First-principles data

o-HfO₂ (Pca2₁, polar), stress-free
functional: r2SCAN+rVV10
average dynamical charge of Hf, Born (transverse): 5.21 e
average dynamical charge of O, Born (transverse): -2.60 e

trivalent silicon defect bonded to three oxygen atoms near the boundary between nitrided SiO₂ and (001) silicon, 5.8 Å into the amorphous SiO2 from interface 1, total charge 0, reaction: Si• + H2 → Si-H + H
functional: LC-ωPBE
remark: one path at one site in one model; the same calculation in HSE06 missed its lab check
ΔE‡ (forward): 0.44 eV
E_TS − E_FS: 0.31 eV
reaction energy: 0.13 eV

PtSi (platinum silicide) (space group Pnma), substitutional B (B_Pt) in the off-centre configuration
functional: RPBE + defect scattering theory
remark: not checked against measurements; the crystal distorts easily, so it may depend on the cell; a host atom left its site as it relaxed
Δρ_0,avg/c in the dilute limit: 50.9 μΩ cm per at.%

a-InGaZnO₄ at a low density of 5.53 g/cm³, Ga atom (bonded to 4 O; 3.13 Å from the defect) at interstitial H (charge -1; as a hydroxyl; nearest metals In at 2.6 Å, In at 2.7 Å, In at 2.9 Å, Ga at 3.1 Å and In at 3.3 Å)
functional: r2SCAN
remark: such values missed their lab check; a learned potential made the glass; metals trap two of the electrons, and in HSE06 such forms are almost never as stable as charge +1
⁷¹Ga NMR quadrupolar coupling parameter C_Q: 15.8 MHz
η_Q: 0.58

amorphous Ga-Zn-O with Ga:Zn = 1:2, H atom (of a hydroxyl; nearest O at 0.970 and 2.29 Å; its O has Zn at 2.00 Å (which has 4 O), Zn at 2.06 Å (4 O), Zn at 2.08 Å (4 O)) at interstitial H (charge -1; as a hydroxyl; nearest metals Zn at 2.4 Å, Ga at 2.5 Å, Zn at 2.5 Å, Zn at 2.5 Å and Ga at 3.0 Å)
functional: HSE06 on r2SCAN geometries
remark: such values missed their lab check, which had only other elements; a learned potential made the glass; metals trap two of the electrons, and in HSE06 such forms are almost never as stable as charge +1
C_Q (e²qQ/h) of ²H: 0.288 MHz
η_Q: 0.04

clean Si(001)-2×1, with its top layer of Sb, neutral Ge atom on Si's site, 2.36 nm² cell
functional: RPBE//r2SCAN+rVV10
remark: r2SCAN+rVV10 missed its lab check
ΔE_seg (L9 → L2), <0 favourable: -0.06 eV
segregation energy from layer 9 to layer 3 (between dimer rows), negative if favorable: -0.04 eV
E_seg(9→4), inter-row site, negative = favourable: -0.04 eV
segregation energy from layer 9 to layer 4 (beneath a dimer row), negative if favorable: 0.03 eV
ΔE(9→6), negative when favorable: 0.00 eV

gas-phase dissociation BCl2(NHMe)⁻ → BCl(NHMe)⁻ + Cl
functional: ωB97M-V//ωB97X-D3(BJ)
remark: not checked against measurements; the ion is at best metastable; a dipole-bound anion wouldn't show in this basis
reaction energy for dissociation at 0 K: 3.78 eV

antipolar orthorhombic Pbca Hf₀.₅Zr₀.₅O₂ with 1.56% uncompensated O vacancies on the O sites, clamped to the polar phase's (001) plane at -2% biaxial strain, in its own lowest orientation, one quasi-random Hf16Zr16O63 cell
functional: r2SCAN+rVV10
remark: not checked against measurements
short lattice constant of the pseudocubic cell: 4.939 angstrom
intermediate edge length of the pseudocubic cell: 5.144 angstrom
longest pseudocubic lattice parameter: 5.242 angstrom

dimerized Ge(100)-(2×1) slab with one Ge–OH and one Ge–H bond per dimer (all Ge–OH on the same side of the row), band of the antisymmetric C-H stretch of CH3 bonded to N (the lower in wavenumber of 2 such; 9 modes per cell) at the reacting site after the step O-H* + Hf(NMe2)4 → O-Hf(NMe2)3* + HNMe2, 1.3 nm² cell
functional: rev-vdW-DF2
remark: the product may have lower forms
intensity-weighted band center in the harmonic approximation: 2909 1/cm

aqueous conversion of [TiO(C2O4)(OH)2]²⁻ (distorted square pyramidal, singlet, ligand bound by 2 carboxyl O) to [TiO(C2O4)(OH)2(H2O)]²⁻ (octahedral, singlet, ligand bound by 2 carboxyl O), balanced by liquid water; ligand, in any protonation state: oxalate
functional: PBE0-D3(BJ)/SMD//B3LYP-D4 with no outer waters
remark: not checked against measurements
standard-state Gibbs free energy change (25 °C): 25.5 kJ mol⁻¹

5-layer stack of BN in Ab Bc Cb Ac Ca stacking, sites lettered from the bottom, anions in capitals
functional: rev-vdW-DF2 with spin-orbit coupling
remark: not checked against measurements
valence-band maximum (VBM) energy referenced to the upper vacuum level, at a fraction 0.95 of the path from Γ to K: -6.040 eV
fraction of the VBM probability density in layer 1 from the bottom: 0.00 %
fraction of the VBM probability density in layer 2 from the bottom: 0.00 %
fraction of the VBM probability density in layer 3 from the bottom: 0.00 %
fraction of the VBM probability density in layer 4 from the bottom: 37 %
fraction of the VBM probability density in layer 5 from the bottom: 63 %

clean Si(001)-2x1, reaction PH3(g) → PH2* + H* (dissociative adsorption; PH2 goes to the Si atom and H to the C atom) at the two atoms of one dimer (bare Si and bare C), 2.36 nm² cell
functional: r2SCAN+rVV10
d_P-Si (new bond, final state): 2.27 angstrom
d_H-C (new bond, final state): 1.10 angstrom